cubic boron nitride (BN) (F-43m), [100] tensile deformation with full transverse and shear relaxation by DFT (r2SCAN) (remark: past the first instability in r2SCAN) => d(B–N) of the most stretched bond at tensile strain ε = 27.5% 1.712 Å, d(B–N) of the most stretched bond at tensile strain ε = 30% 1.729 Å, d(B–N) of the most stretched bond at tensile strain ε = 32.5% 1.747 Å, d(B–N) of the most stretched bond at tensile strain ε = 35% 1.766 Å, d(B–N) of the most stretched bond at tensile strain ε = 37.5% 1.785 Å, d(B–N) of the most stretched bond at tensile strain ε = 40% 1.804 Å